Computed values

a shorted capacitor of tetragonal (P4mm) PbTiO3 (001) between Ir(001) electrodes, 16 cation planes thick, ending in TiO2 below and PbO above, fcc Ir strained to fit the film, abrupt single-domain model, polarized away from the top interface; RPBE on r²SCAN+rVV10 geometries (remark: the same calculation in HSE06 missed its lab check; carriers spilled into the film in r2SCAN+rVV10, so barriers and fields reflect a pinned band edge, not the interface); electron barrier (interface that the polarization points away from): 0.61 eV; electron barrier (interface that the polarization points toward): -0.47 eV; hole barrier (interface that the polarization points away from): 1.11 eV; hole barrier (interface that the polarization points toward): 2.19 eV
shorted capacitor of tetragonal (P42/nmc) Hf0.5Zr0.5O2 (100) between O-ended IrO2(100) electrodes, 8 cation planes thick, ordered alloy, clamped to the polar phase's lattice, pseudocubic indices, fourfold axis in the plane along the polar phase's long axis, rutile IrO2 strained to fit the film, abrupt single-domain model; RPBE on r²SCAN+rVV10 geometries (remark: the same calculation in HSE06 missed its lab check; an electrode reconstructed); electron barrier (mean of both interfaces): 2.30 eV; hole barrier (mean of both interfaces): 1.93 eV
shorted FeCAP made of (001)-oriented Pca21 HfO2 and Mo(110) electrodes, single-domain ferroelectric 10 cation planes thick, misfit taken up by straining bcc Mo, abrupt interfaces, taking P = 0 for cubic fluorite; PBEsol with a finer k-mesh on r²SCAN+rVV10 geometries (remark: the same calculation in HSE06 missed its lab check); electron barrier (interface that the polarization points away from): 1.65 eV; electron barrier (interface that the polarization points toward): 2.08 eV; hole barrier (interface that the polarization points away from): 2.74 eV; hole barrier (interface that the polarization points toward): 2.31 eV
shorted FeCAP made of (111)-oriented Pca21 Hf0.5Zr0.5O2 and Ru(0001) electrodes, film 6 cation planes thick, ordered alloying, hcp Ru at the film's in-plane lattice constant, sharp monodomain, cubic fluorite reference for P, W monolayer substituting the top electrode's film-side first plane, polarization pointing from the bottom interface toward the top; TASK on r²SCAN+rVV10 geometries (remark: the same calculation in HSE06 missed its lab check; the film became distorted at an interface); electron barrier (interface that the polarization points away from): 2.11 eV; electron barrier (interface that the polarization points toward): 1.52 eV; hole barrier (interface that the polarization points away from): 3.21 eV; hole barrier (interface that the polarization points toward): 3.79 eV
ferroelectric o-phase (Pca21) Hf0.5Zr0.5O2 (001) layer between two grounded Ti-terminated TiN (111) contacts, 8 cation planes thick, ordered alloy, rock-salt TiN strained to fit the film, abrupt single-domain model, polarization counted from cubic fluorite, with 1/2 O removed and 1/2 N added for each outermost cation at its top interface, polarized away from the top interface; PBEsol with a finer k-mesh on r²SCAN+rVV10 geometries (remark: the same calculation in HSE06 missed its lab check; the film became distorted at an interface); electron barrier (interface that the polarization points away from): 0.97 eV; electron barrier (interface that the polarization points toward): 0.32 eV; hole barrier (interface that the polarization points away from): 3.04 eV; hole barrier (interface that the polarization points toward): 3.68 eV
w-GaN(0001) capacitor with RuO2-terminated SrRuO3(001) electrodes under short-circuit boundary conditions, 8-cation-layer film, cubic perovskite SrRuO3 coherently strained to the film, monodomain; PBEsol on r²SCAN+rVV10 geometries (remark: the same calculation in HSE06 missed its lab check; an electrode reconstructed; an interface reacted; a band edge may be pinned at the Fermi level; in GaN, electron barriers came out too high and hole barriers too low); electron barrier (interface that the polarization points away from): 1.26 eV; electron barrier (interface that the polarization points toward): 0.18 eV; hole barrier (interface that the polarization points away from): 0.67 eV; hole barrier (interface that the polarization points toward): 1.75 eV
short-circuited capacitor of tetragonal P4mm PbZr0.5Ti0.5O3(001) with Ir-terminated IrAl(001) electrodes, 17 cation planes thick, ending in PbO, ordered alloy, CsCl-type IrAl strained to fit the film, abrupt single-domain model; PBEsol on r²SCAN+rVV10 geometries (remark: the same calculation in HSE06 missed its lab check; the electrode is strained by up to 5.7%); electron barrier (interface that the polarization points away from): 1.00 eV; electron barrier (interface that the polarization points toward): 1.05 eV; hole barrier (interface that the polarization points away from): 1.38 eV; hole barrier (interface that the polarization points toward): 1.33 eV
(0001)-oriented wurtzite Al0.67Sc0.33N between short-circuited titanium-terminated TiN(111) electrodes, 8 cation planes thick, ordered alloy with zigzag chains of the rarer cation, rock-salt TiN strained to fit the film, abrupt single-domain model, with 1/3 H added for each outermost cation at its top interface, polarized away from the top interface; RPBE on r²SCAN+rVV10 geometries (remark: the same calculation in HSE06 missed its lab check; the electrode is strained by up to 5.6%); electron barrier (interface that the polarization points away from): 0.67 eV; electron barrier (interface that the polarization points toward): 1.63 eV; hole barrier (interface that the polarization points away from): 2.41 eV; hole barrier (interface that the polarization points toward): 1.45 eV
short-circuited Ir(111)/Hf0.5Zr0.5O2(111)/Ir(111) capacitor with the film in the ferroelectric Pca2_1 phase, 6 cation planes thick, ordered alloy, fcc Ir strained to fit the film, abrupt single-domain model, polarization counted from cubic fluorite, with 1/2 O removed for each outermost cation at its top interface, polarized away from the top interface; PBEsol with a finer k-mesh on r²SCAN+rVV10 geometries (remark: the same calculation in HSE06 missed its lab check); electron barrier (interface that the polarization points away from): 1.69 eV; electron barrier (interface that the polarization points toward): 1.95 eV; hole barrier (interface that the polarization points away from): 2.31 eV; hole barrier (interface that the polarization points toward): 2.05 eV
(0001)-oriented wurtzite Zn0.67Mg0.33O between short-circuited hafnium-terminated HfN(111) electrodes, t = 8 cation layers, cation-ordered alloy (minority species in zigzag chains), HfN (B1) strained to lattice-match the film, monodomain state; PBEsol on r²SCAN+rVV10 geometries (remark: the same calculation in HSE06 missed its lab check; an interface reacted; carriers spilled into the film in r2SCAN+rVV10, so barriers and fields reflect a pinned band edge, not the interface); electron barrier (interface that the polarization points away from): -0.30 eV; electron barrier (interface that the polarization points toward): -1.01 eV; hole barrier (interface that the polarization points away from): 1.93 eV; hole barrier (interface that the polarization points toward): 2.65 eV
tetragonal PbZr0.5Ti0.5O3(001) thin film (space group P4mm) with aluminum (001) top and bottom electrodes shorted together, 16 cation planes thick, ending in (Zr,Ti)O2 below and PbO above, ordered alloy, fcc Al strained to fit the film, abrupt single-domain model, polarized away from the top interface; HSE06 band edges on the r²SCAN+rVV10 line-up (remark: this method missed its lab check); electron barrier (interface that the polarization points away from): 1.50 eV; electron barrier (interface that the polarization points toward): 0.93 eV; hole barrier (interface that the polarization points away from): 2.04 eV; hole barrier (interface that the polarization points toward): 2.60 eV
short-circuited metal-ferroelectric-metal capacitor with (001)-oriented Pca21 Hf0.5Zr0.5O2 and RuAl(110) electrodes, 8 cation planes thick, ordered alloy, CsCl-type RuAl strained to fit the film, abrupt single-domain model, polarization counted from cubic fluorite, with 1/2 O added and 1/2 H added for each outermost cation at its top interface, polarized toward the top interface; spin-polarized r²SCAN+rVV10 on geometries relaxed without spin (remark: the same calculation in HSE06 missed its lab check); electron barrier (interface that the polarization points away from): 1.62 eV; electron barrier (interface that the polarization points toward): 1.84 eV; hole barrier (interface that the polarization points away from): 2.99 eV; hole barrier (interface that the polarization points toward): 2.77 eV
a shorted capacitor of polar (Pca21) HfO2 (001) between Ti-ended TiN(111) electrodes, 8 cation planes thick, rock-salt TiN strained to fit the film, abrupt single-domain model, polarization counted from cubic fluorite, with 1/2 O added for each outermost cation at its top interface, polarized toward the top interface; LDA on r²SCAN+rVV10 geometries (remark: the same calculation in HSE06 missed its lab check); electron barrier (interface that the polarization points away from): 0.86 eV; electron barrier (interface that the polarization points toward): 0.74 eV; hole barrier (interface that the polarization points away from): 3.43 eV; hole barrier (interface that the polarization points toward): 3.55 eV
short-circuited Rh(111)/Hf0.5Zr0.5O2(111)/Rh(111) capacitor with the film in the ferroelectric Pca2_1 phase, 6 cation planes thick, ordered alloy, fcc Rh strained to fit the film, abrupt single-domain model, polarization counted from cubic fluorite, with 1/2 N added for each outermost cation at its top interface, polarized away from the top interface; TASK on r²SCAN+rVV10 geometries (remark: the same calculation in HSE06 missed its lab check); electron barrier (interface that the polarization points away from): 3.11 eV; electron barrier (interface that the polarization points toward): 2.58 eV; hole barrier (interface that the polarization points away from): 2.21 eV; hole barrier (interface that the polarization points toward): 2.74 eV
tetragonal PbTiO3(001) thin film (space group P4mm) with gold (001) top and bottom electrodes shorted together, 17 cation planes, terminated by PbO, fcc Au electrodes lattice-matched to the film by strain, abrupt single-domain supercell; HSE06 band edges on the r²SCAN+rVV10 line-up (remark: this method missed its lab check; the electrode is strained by up to 5.7%); electron barrier (interface that the polarization points away from): 2.00 eV; electron barrier (interface that the polarization points toward): 0.89 eV; hole barrier (interface that the polarization points away from): 0.87 eV; hole barrier (interface that the polarization points toward): 1.99 eV
a shorted capacitor of wurtzite AlN (0001) between Ni(001) electrodes, 8 cation planes thick, fcc Ni strained to fit the film, abrupt single-domain model; LDA on r²SCAN+rVV10 geometries (remark: the same calculation in HSE06 missed its lab check; the electrode is strained by up to 5.8%); electron barrier (interface that the polarization points away from): 2.65 eV; electron barrier (interface that the polarization points toward): 2.73 eV; hole barrier (interface that the polarization points away from): 1.67 eV; hole barrier (interface that the polarization points toward): 1.59 eV
shorted capacitor with a tetragonal PbTiO3 (001) ferroelectric layer (P4mm) on SrRuO3(001) with SrO termination and under Pt(001), 17 cation planes terminated by TiO2, cubic perovskite SrRuO3 and fcc Pt electrodes strained to the film, abrupt, single domain, P pointing away from the top electrode after spontaneous back-switching from the opposite direction; TASK on r²SCAN+rVV10 geometries (remark: the same calculation in HSE06 missed its lab check; carriers spilled into the film in r2SCAN+rVV10, so barriers and fields reflect a pinned band edge, not the interface); electron barrier (interface that the polarization points away from): 0.94 eV; electron barrier (interface that the polarization points toward): -0.34 eV; hole barrier (interface that the polarization points away from): 1.56 eV; hole barrier (interface that the polarization points toward): 2.84 eV
a shorted capacitor of wurtzite Ga0.67Sc0.33N (0001) between Hf-ended HfN(111) electrodes, 8 cation planes thick, ordered alloy with zigzag chains of the rarer cation, rock-salt HfN strained to fit the film, single domain; PBEsol on r²SCAN+rVV10 geometries (remark: the same calculation in HSE06 missed its lab check; an interface reacted; sensitive to the k-mesh); electron barrier (interface that the polarization points away from): 1.15 eV; electron barrier (interface that the polarization points toward): 0.89 eV; hole barrier (interface that the polarization points away from): 1.84 eV; hole barrier (interface that the polarization points toward): 2.10 eV
a shorted capacitor of tetragonal (P4mm) BaTiO3 (001) on SrO-ended SrRuO3(001) and under TiN(001), 17 cation planes thick, ending in TiO2, cubic perovskite SrRuO3 and rock-salt TiN strained to fit the film, abrupt single-domain model, polarized away from the top interface, reached by spontaneous reversal from the opposite polarity; PBEsol with a finer k-mesh on r²SCAN+rVV10 geometries (remark: the same calculation in HSE06 missed its lab check; the top electrode is strained by up to 6.1%; sensitive to spin; carriers spilled into the film in r2SCAN+rVV10, so barriers and fields reflect a pinned band edge, not the interface); electron barrier (interface that the polarization points away from): -0.01 eV; electron barrier (interface that the polarization points toward): 0.05 eV; hole barrier (interface that the polarization points away from): 1.83 eV; hole barrier (interface that the polarization points toward): 1.78 eV
shorted FeCAP made of (001)-oriented Pca21 Hf0.5Zr0.5O2 and Mo(110) electrodes, 8 cation planes thick, ordered alloy, bcc Mo strained to fit the film, single domain, polarization counted from cubic fluorite, with Ge in place of all the outermost cations at its top interface, polarized away from the top interface; RPBE on r²SCAN+rVV10 geometries (remark: the same calculation in HSE06 missed its lab check; an interface reacted; the film became distorted at an interface); electron barrier (interface that the polarization points away from): 2.45 eV; electron barrier (interface that the polarization points toward): 1.30 eV; hole barrier (interface that the polarization points away from): 1.73 eV; hole barrier (interface that the polarization points toward): 2.88 eV
a shorted capacitor of wurtzite AlN (0001) on Pt(111) and under Ti-ended TiN(111), 8 cation planes thick, fcc Pt and rock-salt TiN strained to fit the film, abrupt single-domain model, polarized toward the top interface; RPBE on r²SCAN+rVV10 geometries (remark: the same calculation in HSE06 missed its lab check; an electrode reconstructed); electron barrier (interface that the polarization points away from): 3.02 eV; electron barrier (interface that the polarization points toward): 2.23 eV; hole barrier (interface that the polarization points away from): 1.29 eV; hole barrier (interface that the polarization points toward): 2.08 eV